First-principles data

Q: What does BEEF-vdW on rev-vdW-DF2 geometries give for an ordered monolayer of the amine C4H11N (R-NH2 → RNH2*, R = butyl) on bare (100) surface of TiN (molecular coverage 4.48 nm⁻², 2 per periodic cell) (remark: not checked against measurements)?
A: The average reaction energy per adsorbate (uncoated surface and gas as reference, negative = favourable) is -0.67 eV and the Φ_bare is 3.14 eV.

Task: estimate the DD-PBE0 on r2SCAN geometries result for In_i in amorphous Y2O3 (charge state 0, ground-state site in each structural model, averaged over models) (remark: not checked against measurements; a learned potential made the glass).
Answer: solution energy relative to an isolated In atom -0.22 eV

Q: What does DFT (r2SCAN) give for Hf migration along the Ti-terminated Ir(111)/TiN(111) coincidence interface (domain-matched at 16:13 surface unit cells, 13.9° twist, TiN carrying strains of 0.8% and 0.8%) (remark: this method missed its lab check; an idealized interface; metastable, as the host can rebuild around the defect)?
A: The migration energy of the Hf–vacancy pair on Ir sites along [-101] is 2.72 eV and the migration energy of the Hf–vacancy pair on Ir sites along [1-21] is 2.72 eV.

Q: What does r2SCAN on r2SCAN+rVV10 geometries give for a C atom (bonded to 2 H and C, and to O of the surface) of intact adsorbed C2H4 on hydroxylated wurtzite ZnO(0001) (5.6 bridging OH/nm²) (at a coverage of 0.92/nm²) (remark: the slab has an unscreened polarization field; a bond of the surface opens)?
A: The ground-state QTAIM charge of C is 0.49 e, the Bader charge on core-ionised C, counting the hole's positive charge is -0.59 e and the adsorbate's uptake of Bader electrons in response to core ionisation (overstates the charge transfer) is 0.68.

Q: What does rev-vdW-DF2 give for the reaction MoO2(acac)2* → MoO2(acac)* + acac* on Mo(321) (acac: acetylacetonate) (remark: this method missed its lab check; the barrier may be far too high, as the path may not begin at the reactant's lowest pose; no saddle, as the path falls straight to the products)?
A: The proposed-path barrier height above the adsorbed initial state is 0.45 eV and the maximum energy along the proposed reaction path, relative to the gas-phase reactant is -6.72 eV.

Task: estimate the LAK with a full core hole on r2SCAN geometries result for an O atom (of a hydroxyl; neighbours Zn at 2.09 Å (which has 4 O), In at 2.16 Å (6 O), Zn at 2.18 Å (6 O); H at 0.977 Å; 0.98 Å from the defect) at interstitial H (charge +1; as a hydroxyl; nearest metals Zn at 2.4 Å, Zn at 2.6 Å, In at 2.7 Å, In at 2.7 Å and In at 2.8 Å) in amorphous InGaZnO_x (In/Ga/Zn molar ratio 2/2/1) (remark: such values missed their lab check; a learned potential made the glass).
Answer: shift in the O K-edge absorption threshold with respect to the same atom without the defect 2.25 eV and defect-induced shift of the same atom's O K-edge absorption centroid 0.72 eV

Q: What does DFT (r2SCAN) give for vacancy-mediated migration of Be in hexagonal molybdenum phosphide (P-6m2) (substitutional on the Mo site, paired with V_Mo) (remark: not checked against measurements; a structure wasn't relaxed in its final electronic state; an upper bound; activation energies built on it missed their lab check)?
A: The migration energy in the (001) plane is 3.93 eV, the upper bound on the barrier to 3D long-range migration, E_m is 4.40 eV and the highest saddle-point energy for solute jumps, relative to the most stable solute–vacancy pair is 3.05 eV.

Q: What does r2SCAN+rVV10//rev-vdW-DF2 give for Al(EtCp) adsorbed on Al/Ru-terminated RuAl(110) (remark: the same calculation in rev-vdW-DF2 missed its lab check on binding energies; the slab's lower magnetic state isn't used)?
A: The harmonic-oscillator adsorption free energy at 10 Pa, 200 °C is -2.36 eV, the harmonic-oscillator adsorption free energy at 10 Pa, 300 °C is -2.08 eV and the harmonic-oscillator adsorption free energy at 10 Pa, 400 °C is -1.80 eV.

Q: What does LDA + Kubo-Greenwood on PBEsol geometries give for randomly placed Ta atoms on Zr sites in cubic zirconium nitride (Fm-3m) (6% of Zr sites, equivalent to 2.9 per 100 total lattice sites, no thermal vibrations, isotropic average) (remark: spin-orbit coupling, which is left out, could raise it)?
A: The residual (zero-temperature) resistivity is 2.5 μΩ·cm and the ρ_res/c (c = defect concentration) is 0.87 μΩ cm per % of sites.

Task: estimate the r2SCAN+rVV10//rev-vdW-DF2 result for the reaction CoCp(CO)2* → CoCp(CO)* + CO* on Co/Si-terminated CoSi(100) precovered with 5.1 CH3 per nm² (A = 1.56 nm²) (remark: the same calculation in rev-vdW-DF2 missed its lab check on clean surfaces' barriers; the slab's lower magnetic state isn't used).
Answer: forward activation barrier from the adsorbed reactant 1.03 eV, TS energy vs. gas-phase reactant -0.85 eV and ΔΔE_TS (covered − clean, each vs. gas phase) 1.33 eV

Q: What does HSE06 on r2SCAN geometries give for a Zn atom (bonded to 4 O at 1.94 to 2.05 Å) in amorphous Ga-Zn-O with Ga:Zn = 1:5 (sample 4, generated by quenching, no defect introduced) (remark: such values missed their lab check; a learned potential made the glass)?
A: The ⁶⁷Zn quadrupole coupling C_Q (eQV_zz/h) is 24.1 MHz.

Q: What does hybrid DFT (HSE06) give for the vacancy–H complex (V_N–H_i) in β-silicon nitride (P6_3/m) (3-fold Si-coordinated N site, mean distance 1.73 Å, total magnetic moment 1 μB for q = +1 and 0 μB for q = 0, metastable configuration for q = 0) (remark: one charge is never the lowest (negative U); such values missed their lab check)?
A: The reorganization energy in charge state +1, from the optimized geometry of charge state 0 is 1.35 eV, the S (q = +1, from the q = 0 geometry) is 34, the effective vibrational quantum ħΩ at charge +1 along the generalized coordinate Q between charge states +1 and 0 is 35 meV, the reorganization energy in charge state 0, from the optimized geometry of charge state +1 is 1.53 eV, the S (q = 0, from the q = +1 geometry) is 30 and the effective vibrational quantum ħΩ at charge 0 along the generalized coordinate Q between charge states +1 and 0 is 47 meV.